Calculated properties

| crystal | space group | system | theory | mean distance to the nearest neighbour [Å] | distance between the film's outermost nuclei [Å] | shortest distance between two atoms [Å] |
|---|---|---|---|---|---|---|
| InMnCsCl₆(112̄0) surface | P312, No. 149 | 6.5 Å slab | hybrid DFT (HSE06) | 2.503 | 6.712 | 2.287 |